Computed values

At the ωB97M-V//r²SCAN+rVV10 level, the reaction N-H* + Ru(tmm)(CO)3 → N-Ru(CO)3(tmm·H)* (Ru(tmm)(CO)3 = tricarbonyl(trimethylenemethane)ruthenium) at a full inhibitor layer of HCOOH (bound by HCOOH + NH2* → CHO2* + NH3; 4.3 per nm²) on NH2/NH-terminated amorphous Si3N4 (4.3 NH2/nm², 4.3 NH/nm²) (1.16 nm² cell) (remark: not checked against measurements; its edge-sharing tetrahedra may be unusually reactive; one patch of a glass that a learned potential made; the slab has a lower form) shows an energy of the adsorbed products relative to the separated reactants of -0.27 eV. According to a collision-limit estimate on ωB97M(2)//PBE0-D3(BJ), the gas-phase reaction [Mg(NEt2)2]2 → 2 Mg(NEt2)2 (remark: not checked against measurements) has an upper limit of log10 k∞ (k∞ in s⁻¹) at 200 °C of -3.8, an upper limit of log10 k∞ (k∞ in s⁻¹) at 300 °C of 0.5 and an upper limit of log10 k∞ (k∞ in s⁻¹) at 400 °C of 3.5. According to rev-vdW-DF2, the conversion of surface-bound Me-amd and NH3 into surface-bound HMe-amd and NH2 on nickel (111) (HMe-amd: N,N'-dimethylacetamidine, Me-amd: N,N'-dimethylacetamidinate) (remark: this method missed its lab check) has an E_a relative to separately adsorbed reactants of 0.81 eV. According to PBEsol, the 8-formula-unit anatase TiO2 supercell with 3 Te substituted for Ti (one quasi-random cell, stress-free, space group P1, the ideal anatase cell's axes a ≤ b, single domain at 0 K and fixed strain) (remark: the same calculation in r2SCAN+rVV10 missed its lab check; the anatase cell is partly reconstructed; the cell is polar, so this may be a frozen ferroelectric's response) has a smallest eigenvalue of the static dielectric tensor of 22.2, a principal static dielectric constant ε_2 (ε_1 ≤ ε_2 ≤ ε_3) of 30.0 and a static relative permittivity ε_r (maximum principal value) of 51.6. According to HSE06, Hf0.5Zr0.5O2 (polar orthorhombic, Pca2_1) co-doped with Gd on 6.25% and Ga on 6.25% of cation sites, with charge-compensating vacancies on 3.12% of the O sublattice (stress-free, one quasi-random Hf14Zr14Gd2Ga2O62 cell) (remark: not checked against measurements) has a Hill-averaged bulk modulus of 199 GPa and a G_VRH of 92 GPa. According to binary-encounter-Bethe (BEB) theory on Hartree-Fock orbitals with an ωB97M-V threshold, gaseous GaCpMe (name: (cyclopentadienyl)(methyl)gallium) (remark: not checked against measurements) has a Maxwellian EII rate coefficient at kT_e = 2 eV of 1.2e-15 m³/s, a Maxwellian EII rate coefficient at kT_e = 3 eV of 6.3e-15 m³/s, a Maxwellian EII rate coefficient at kT_e = 5 eV of 3.1e-14 m³/s and a Maxwellian EII rate coefficient at kT_e = 10 eV of 1.3e-13 m³/s. At the r²SCAN+rVV10 level, the etch step (*Si)3SiH + H2O(g) + H2O(g) → (*Si)3Si(OH) + H2(g) + H2O(g) (H2O replacing H, with a second H2O as the proton's relay) on Si(111) with one H on each top Si atom (1.15 nm² cell) shows a Si-O separation at the saddle point (bond formed in the reaction) of 1.78 angstrom, an O-H separation at the saddle point (bond formed in the reaction) of 1.11 angstrom, a H-H distance at the transition state (a bond that the reaction forms) of 1.18 Å, an O-H interatomic distance at the saddle point, shorter of two bonds the reaction breaks of 1.11 angstrom, a r‡(O-H), longer of two cleaved bonds of 1.34 angstrom and a r(Si-H) at the TS, bond broken of 1.69 angstrom. According to RPBE + transition-state theory with r²SCAN vibrations, Al3Ni2 (P-3m1, No. 164) (stoichiometric crystal) (remark: the same calculation in r2SCAN missed its lab check on diffusion in compounds; leaves out a mechanism that could be faster; a lower path may exist) has an activation energy for net-transport (non-tracer) diffusion of whole formula units in the basal plane at 300 °C of 3.09 eV, a log10 D of whole formula units (D in cm²/s, net transport, not tracer) at 100 °C, perpendicular to the c axis of -42.7, a log10 D of whole formula units (D in cm²/s, net transport, not tracer) at 300 °C, perpendicular to the c axis of -28.2 and a log10 D of whole formula units (D in cm²/s, net transport, not tracer) at 400 °C, perpendicular to the c axis of -24.1. At the rev-vdW-DF2 level, the reaction Al(CH3)2Cl2* → Al(CH3)Cl2* + CH3* on Al-terminated Al3Ta(110) (remark: this method puts whole depositions too far uphill) shows a reaction energy at infinite separation of the adsorbed species of -0.44 eV. According to ωB97M-V/C-PCM//B3LYP-D4, the aqueous cleavage of the Si-O bond of Si(OSiH3)2(OCH3)-OSiH3 (a cluster model of SiO2) by water (helped by H3PO4) (3 further explicit waters, etchant at 1 mol/L, associative path) (remark: this method missed its lab check) has a ΔG‡(25 °C, largest rise from reactants or any earlier minimum) of 123.5 kJ/mol and a base-10 logarithm of the per-bond Eyring rate in s⁻¹ at 25 °C and an etchant concentration of 1 mol L⁻¹ of -8.8. At the ωB97M-V//r²SCAN+rVV10 with a CCSD(T) cluster correction level, the etch step (*Ge)2SiF2 + HF(g) → (*Ge)SiF3 + *GeH (HF breaking the Si-Ge back bond; once the site has reacted with 1 HF) on Si0.5Ge0.5(100)-(2×1), with one H on each dimer atom (at a site where one Si atom starts bonded to F at 1.60, F at 1.60, Ge at 2.37, Ge at 2.37 Å, 1.22 nm² cell) (remark: r2SCAN+rVV10 missed its lab check on barriers; a lower path may exist; one random arrangement of the alloy) shows an E(TS) − E(adsorbed state) of 1.77 eV, a saddle-point energy relative to the separated reactants of 1.52 eV and a transition-state energy relative to the final state, E_TS − E_FS of 2.63 eV. At the rev-vdW-DF2 level, interstitial O in the subsurface of Si-terminated NbSi2(10-12) (the most weakly bound atom of an adsorbed layer of 4.9 O atoms/nm² (5 per cell), with the others left on the surface, most stable site 2.15 to 4.3 Å deep) (remark: this method missed its lab check on pure metals) shows an energy relative to adsorbed O of 3.08 eV.